Calculated properties

- Y₁₂Ag₅In intermetallic (Immm, #71): DFT (r2SCAN) modulus of rigidity 22 GPa, E-modulus 58 GPa
- Mg₂GeO₄ (Imma, #74): DFT (r2SCAN) modulus of rigidity 84 GPa, E-modulus 214 GPa [observed: Mg2GeO4 (spinel, Fd-3m): shear modulus 110 GPa (single crystal, 298 K)]